- cubic diamond (C), substitutional tin (SnC), neutral, 1e20 defects/cm³: r2SCAN + T-matrix and Boltzmann transport (remark: this method missed its lab check) mean phonon-defect scattering rate from the force-constant change alone (4 THz) 0.20 ns⁻¹, mean phonon-defect scattering rate from the force-constant change alone (6 THz) 1.1 ns⁻¹, mean phonon-defect scattering rate from the force-constant change alone (8 THz) 4.1 ns⁻¹, mean phonon-defect scattering rate from the force-constant change alone (12 THz) 36 ns⁻¹, mean phonon-defect scattering rate from the force-constant change alone (16 THz) 180 ns⁻¹, mean phonon-defect scattering rate from the force-constant change alone (24 THz) 100 ns⁻¹
- Sr-doped polar orthorhombic ZrO₂ (Pca2₁) with Sr on 3.12% of cation sites and charge-compensating vacancies on 1.56% of O sites, (111) film at -3% biaxial strain, one quasi-random Zr31SrO63 cell, uniform polarization reversal through the tetragonal structure: r2SCAN+rVV10 (remark: not checked against measurements; the tetragonal structure is distorted; the reversed state isn't stable) barrier to reach the tetragonal phase 32.2 meV per formula unit